corundum (aluminum oxide), Al vacancy defect paired with substitutional Cl on the O site, charge -1, spin 1/2, about C1 symmetry, nucleus: Al with 6 O at 1.82 to 2.00 Å, 1.88 Å from the atom with the most spin by PBEsol on HSE06 geometries (remark: the isotropic part lacks core polarization) => isotropic component of the aluminum-27 hyperfine interaction -14.1 MHz, b(²⁷Al) = (A∥ − A_iso)/2 0.90 MHz
wurtzite AlN (space group P63mc), Al on N's site, charge +3, spin 1/2, about C1 symmetry, nucleus: Al with 3 N at 1.83 to 1.87 Å and 1 Al at 2.54 Å, 2.54 Å from the atom with the most spin by DD-PBE0 on HSE06 geometries (remark: this charge is never the stable one; the isotropic part lacks core polarization) => isotropic component of the aluminum-27 hyperfine interaction 100 MHz, b(²⁷Al) = (A∥ − A_iso)/2 12.0 MHz
tetragonal STO (space group #140), substitutional Al on the Ti site, charge 0, spin 1/2, about C1 symmetry, nucleus: Al with 6 O at 1.88 to 1.95 Å, part of the defect, 1.92 Å from the atom with the most spin by DD-PBE0 on HSE06 geometries (remark: this charge is never the stable one; some of the distortion may be the host's own; the isotropic part lacks core polarization) => isotropic component of the aluminum-27 hyperfine interaction -17.8 MHz, b(²⁷Al) = (A∥ − A_iso)/2 0.74 MHz
alpha-quartz silica, H in an interstitial position paired with substitutional Al on the Si site, charge +1, spin 1/2, about C1 symmetry, nucleus: Al with 4 O at 1.66 to 1.83 Å, part of the defect, 1.76 Å from the atom with the most spin by DFT-HSE06 (remark: HSE06, which gave the structure, may spread the hole too far; the isotropic part lacks core polarization) => isotropic component of the aluminum-27 hyperfine interaction -33.9 MHz, b(²⁷Al) = (A∥ − A_iso)/2 1.03 MHz
diamond cubic silicon, C in an interstitial position paired with Al on a lattice site, charge 0, spin 1/2, about C2v symmetry, nucleus: Al with 1 C at 1.88 Å and 2 Si at 2.35 Å, part of the defect, 1.88 Å from the atom with the most spin by r2SCAN on HSE06 geometries (remark: the isotropic part lacks core polarization) => isotropic component of the aluminum-27 hyperfine interaction -34.6 MHz, b(²⁷Al) = (A∥ − A_iso)/2 0.90 MHz